First-principles data

## Ta3Mo3C5N in P2
GGA-PBEsol results
DOS within ~0.4 eV of EF: 0.487 states/eV per atom
isotropic shear modulus μ (Hill approximation): 208.1 GPa
E_VRH: 519.7 GPa
Γ-point frequency of the computational cell's topmost phonon branch: 673.9 cm⁻¹
mixing energy relative to TaMoN2 and TaMoC2 in the Pmm2 structure: -44.27 meV/atom
Poisson's ratio (Hill): 0.249

## WRu2Ni in P4/mmm, neutral Ni-on-W antisite, 32-atom cell, from the pure elements
GGA-PBEsol results
defect formation energy: 1.20 eV

## Zn2SnAs3 (010) in Cc, film 6.1 angstroms in thickness
HSE06 results
remark: doubtful: it includes the strain energy of another functional's geometry
γ_surf: 0.72 J m-2

## ordered IrIn0.2Ga0.8 in P4/mmm
SevenNet-0 (machine-learned potential) results
stiffness matrix element C44: 25.15 GPa
Poisson's ratio (Hill): 0.448
longitudinal sound velocity vl (polycrystalline): 3.869 km s⁻¹
shear sound speed (polycrystalline): 1.189 km s⁻¹
Debye temperature derived from elastic moduli: 163.4 K

## wurtzite ZnS in P63mc, Rh-on-Zn substitution, on 1 of 18 sublattice sites
r²SCAN results
unit-cell edge length a: 3.810 angstrom
cell length c: 6.254 angstrom
mean distance between the dopant and its 4 nearest neighbours: 2.382 angstrom
change in cell volume per atom: 0.375 %

## tetragonal PbTiO3, Sb-on-Pb substitution, on 1 of 8 sublattice sites
DSH results
remark: doubtful: the moment doesn't fit the electron count, so bands are partly filled on this k-mesh
calculated maximum gap around the Fermi energy: 2.965 eV
calculated gap between the highest occupied and lowest unoccupied levels: 0.000 eV
total spin magnetic moment of the cell: 0.750 μB
highest spin moment of any atom: 0.106 μB

## Gd2Te3 (001) in Pnma, film 11.6 angstroms in thickness
LDA+U results
highest spin moment of any atom: 6.922 μB

## Zn3Al2Te6 in R3, neutral Al vacancy (site 2 of 2), 33 atoms per supercell
r²SCAN results
mean outward relaxation of the nearest neighbours around the defect: -0.090 angstrom
maximum atomic displacement in the host lattice: 0.142 angstrom

## Pt6PdSn in P4/mmm, neutral Pd vacancy, 32-atom cell
r²SCAN results
DOS within ~0.4 eV of EF: 0.931 states/eV per atom

## Al8PAs5Sb2 in Cm, Mg-on-Al substitution (site 3 of 8), on 1 of 24 sublattice sites
r²SCAN results
unit-cell edge length a: 7.057 angstrom
b lattice parameter: 4.080 angstrom
cell length c: 27.05 angstrom
mean distance between the dopant and its 4 nearest neighbours: 2.585 angstrom
change in cell volume per atom: 0.516 %

## V5MoMn4 in P4/mmm
r²SCAN+rVV10 results
E_f: -0.14 eV atom⁻¹

## Sc2O3 in R-3c
AM05 results
isotropic shear modulus μ (Hill approximation): 84.43 GPa
E_VRH: 219.3 GPa
stiffness matrix element C11: 324.3 GPa
stiffness matrix element C12: 157.3 GPa
stiffness matrix element C13: 113.2 GPa
stiffness matrix element C33: 247.1 GPa
measured: Sc2O3 (Ia-3): Young's modulus = 241.24 GPa (ceramic, transparent, low porosity); Sc2O3 (cubic, Ia-3): shear modulus = 90 GPa (293 K)